Crystal; Space group; Method; Remark; Maximum site-projected spin moment [μB]
Fe2YbGe2; I4/mmm; HSE06; doubtful: the result may owe much to the strain of another method's geometry; 2.688
VMoS3Te; P3m1; HSE06; -; 1.224